{"compound": "CHC(O)CC(C)O* + O* -> CC(O)CC(C)O* + OH* on Mo (321)", "method": "RPBE//rev-vdW-DF2", "remark": "not checked against measurements", "ΔE of reaction with adsorbates at infinite separation [eV]": 0.70}
{"compound": "CH3CH* + O* -> CH2CH* + OH* on Ru (10-11)", "method": "rev-vdW-DF2", "remark": "not checked against measurements", "ΔE of reaction with adsorbates at infinite separation [eV]": 0.33}
{"compound": "bond scission of adsorbed CH3C(O)N that gives CH3CO* and N* on cobalt (0001)", "method": "rev-vdW-DF2", "remark": "not checked against measurements", "ΔE of reaction with adsorbates at infinite separation [eV]": 0.17}
{"compound": "methylated amorphous SiO2 (a model of SiOCH), with 2.8 Si-CH3 and 1.4 OH per nm²", "system": "reaction O-H* + BuCN → O-(BuCN·H)* (BuCN = pentanenitrile), 1.45 nm² cell", "method": "ωB97M-V//r²SCAN+rVV10", "remark": "not checked against measurements; one patch of a glass that a learned potential made; the slab may have a lower form", "reaction energy to the adsorbed products relative to the separated reactants (annealed surface) [eV]": -0.66}
{"compound": "amorphous Si3N4 with 4.3 NH2 and 4.3 NH per 100 Å² of surface", "system": "reaction N-H* + B2H6 → N-B2H5* + H2, in-plane cell area 1.16 nm²", "method": "HSE06-D3(BJ)//r²SCAN+rVV10", "remark": "not checked against measurements; its edge-sharing tetrahedra may be unusually reactive; one patch of a glass that a learned potential made; other bonds change too; the slab has a lower form", "ΔE, separated reactants → adsorbed products [eV]": -0.79, "overall energy change of reaction from isolated reactants to isolated products [eV]": -0.70, "desorption energy E_des of the gas-phase product [eV]": 0.09}
{"compound": "bare TiN(100)", "system": "reaction Ru(chd)(CO)3 → Ru(chd)(CO)2* + CO* (Ru(chd)(CO)3 = tricarbonyl(1,3-cyclohexadiene)ruthenium), 1.16 nm² cell", "method": "RPBE//r²SCAN+rVV10", "remark": "not checked against measurements", "reaction energy to the adsorbed products relative to the separated reactants (annealed surface) [eV]": 0.99}
{"compound": "the reaction BH2* → BH* + H* on Cu(111)", "method": "optB88-vdW//rev-vdW-DF2", "remark": "not checked against measurements", "ΔE of reaction with adsorbates at infinite separation [eV]": 0.29}
{"compound": "reaction HBr* → Br* + H* on N-terminated ε-TaN(10-11)", "method": "r²SCAN+rVV10//rev-vdW-DF2", "remark": "not checked against measurements", "ΔE of reaction with adsorbates at infinite separation [eV]": -2.93}
{"compound": "amorphous HfO2", "system": "reaction Hf-O + NH3 → Hf-NH2 + H-O of one molecule with one Hf-O bond, at one 2.2 Å bond picked as typical, with the attacked Hf bonded to 6 O, and the leaving O to 4 Hf at angles of 99°, 102° and 105° to the bond", "method": "r²SCAN+rVV10", "remark": "this method missed its lab check on reaction energies; a learned potential made the glass; other bonds change too; the search is unsure in glasses with a metal; the attacked bond doesn't fully break", "energy of the product minus that of the free molecule plus the empty glass [eV]": 1.88}
{"compound": "reaction H2* → 2 H* on Si/Ti-terminated C54-TiSi2(131) (axes a < b < c)", "method": "rev-vdW-DF2", "remark": "not checked against measurements", "ΔE of reaction with adsorbates at infinite separation [eV]": -0.09}
{"compound": "SrTiO3 in non-crystalline form", "system": "reaction Ti-O + H2O → Ti-OH + H-O of one molecule with one Ti-O bond, attack on Ti with 5 O ligands, at one bond of length 1.76 Å selected for a low TS, leaving O attached to 1 Ti and 2 Sr at 96° and 141° relative to the bond", "method": "PBE0-D3(BJ) on r²SCAN+rVV10 geometries", "remark": "the same calculation in r2SCAN+rVV10 missed its lab check on reaction energies; a learned potential made the glass; other bonds change too; the search is unsure in glasses with a metal; the attacked bond doesn't fully break", "energy of the product minus that of the free molecule plus the empty glass [eV]": -0.95}
{"compound": "the reaction cyclo[C(CH2CH3)CH2CH2CHCH]* → EtCpH* + H* on Al/Co-terminated CoAl(110)", "system": "EtCpH: 1-ethylcyclopentadiene", "method": "RPBE//rev-vdW-DF2", "remark": "not checked against measurements", "ΔE of reaction with adsorbates at infinite separation [eV]": -0.49}